Computed values

CoPt$_3$Si$_8$ [Pm$\bar{3}$m], (110) facet, ISPIN = 1 | r2SCAN meta-GGA | surface energy σ: 1.24 J/m²
Cs$_2$Te$_2$ [P6$_3$/mmc] | r²SCAN+rVV10 | magnetic moment per atom: 0.00 Bohr magnetons per atom